Computed values

Crystal; Symmetry; Theory; Calculated band gap [eV]
MnAg2GeSe4; Pmn21; HSE06; 1.36
Zn3RhSc2; R-3m; r2SCAN; 0.00
FrTiVF6; Imma; HSE06; 1.70
Ni12Mn3V; P4/mmm; r2SCAN; 0.00